DFT results

Formula, Space group, Method, Result
ZrTi₂Ga, P4/mmm, r²SCAN, imaginary part of the dielectric constant due to interband transitions at 0.5 eV 97; imaginary part of the dielectric constant due to interband transitions at 0.75 eV 63; imaginary part of the dielectric constant due to interband transitions at 1 eV 46; imaginary part of the dielectric constant due to interband transitions at 1.25 eV 36; imaginary part of the dielectric constant due to interband transitions at 1.5 eV 26; imaginary part of the dielectric constant due to interband transitions at 2 eV 24
CoPtGe, P2₁/m, r²SCAN, abs(m_spin) on Co (SOC) 1.51 μB; total spin magnetization with SOC 1.38 μB per formula unit
Tl₂Pd₃(P₂O₇)₂, Imma, r²SCAN, hull distance 0.0 meV per atom; E_coh per atom 4.76 eV/atom; crystallographic density Dx 5.05 g/cm^3; formation energy with SOC -1.711 eV/atom
YMn₂PN, Cmcm, r²SCAN, largest local spin moment inside an integration sphere 2.74 μB; energy difference E_non-AM − EAM between the most stable non-altermagnetic and altermagnetic orders -97 meV per magnetic atom
GaNbVO6, P42nm, r2SCAN+U, gallium 4s occupation number per atom 0.5; centre of gravity of the occupied Ga 4s states with respect to the top of the valence band -6.66 eV; gallium 4p occupation number per atom 0.7; centre of gravity of the occupied Ga 4p states with respect to the top of the valence band -4.82 eV; niobium 4d occupation number per atom 2.4; centre of gravity of the occupied Nb 4d states with respect to the top of the valence band -4.56 eV
Sc₂Ni₂Rh₄B, I4/mmm, r²SCAN, compression modulus 198 GPa
K₂TlF₃, C2/m, r²SCAN, fluorine 2p occupation number per atom 5.8; centre of gravity of the occupied F 2p states with respect to the top of the valence band -2.13 eV
LiTl₂AsBr₆, R3̄, r2SCAN+rVV10, average volume per atom 28.9 Å³ per atom